Simulation summary

Calculations on the reaction N-H* + SiHCl3 → N-SiCl3* + H2 on amorphous Si₃N₄ film surface with NH₂ and NH site densities of 4.3 and 4.3 nm⁻², respectively (A = 1.16 nm², P = 10 Pa) with transition-state theory on rev-vdW-DF2//r²SCAN+rVV10 (remark: this method missed its lab check on sticking probabilities; includes a surface proton's move; its edge-sharing tetrahedra may be unusually reactive; one patch of a glass that a learned potential made; other bonds change too; the slab has a lower form; with estimated vibrations) yield a log10 k_fwd (k_fwd in s⁻¹, adsorbed reactant) at 250 °C of 4.2.
Calculations on a surface F atom (bonded to Al; 0.3 Å above the adsorbate-free surface's top heavy atom) beside intact adsorbed NH3 on amorphous Al2O3 with 7.2 F per nm² (coverage 0.90 per nm²) with PBEsol ΔSCF on r²SCAN+rVV10 geometries (remark: its lab check passed, but had no case like this; one small patch, and a learned potential made the glass; the surface is metastable, as it has a lower form; a bond of the surface opens) yield a F 1s core ionization energy (relative to the vacuum level of the surface with no adsorbate, calibrated using one experimental peak) of 691.38 eV.
With scalar-relativistic r²SCAN, we obtain for the isolated neutral Al–V diatomic system (lowest-energy electronic solution found) a highest occupied one-electron energy level at an internuclear separation of 1 Å of -3.14 eV, a highest occupied one-electron energy level at an internuclear separation of 1.1 Å of -3.19 eV, a highest occupied one-electron energy level at an internuclear separation of 1.2 Å of -2.87 eV, a highest occupied one-electron energy level at an internuclear separation of 1.3 Å of -3.46 eV, a highest occupied one-electron energy level at an internuclear separation of 1.4 Å of -3.50 eV and a highest occupied one-electron energy level at an internuclear separation of 1.5 Å of -3.65 eV.
Calculations on an unsupported (001) film with a thickness of 2.34 nm, made of TiSi₂ (No. 70) (a < b < c setting, 11 atomic planes) with r2SCAN meta-GGA (remark: not checked against measurements) yield an E − E_bulk per atom at 0 K of 0.150 eV atom⁻¹ and a surface excess energy based on nominal area at 0 K of 2.01 J/m².